Simulation summary

At the r2SCAN+rVV10 level, the reaction O-[C5H13O2Si]* + HfI4 → O-HfI3* + [C5H13O2Si]I at a full inhibitor layer of trimethoxy(propyl)silane (bound by Si(nPr)(OMe)3 + H* → SiC5H13O2* + CH4O; 2.8 per nm²), less one molecule per cell, on OH-terminated amorphous SiO2 (4.1 OH nm⁻²) (1.45 nm² cell) (remark: one patch of a glass that a learned potential made; the slab has a lower form) shows a r‡(Si–I) for the reacting atoms of 2.60 angstrom, a r‡(Hf–O) for the reacting atoms of 2.50 angstrom, a r‡(Si–O) for the reacting atoms of 1.96 angstrom and a r‡(Hf–I) for the reacting atoms of 4.52 angstrom.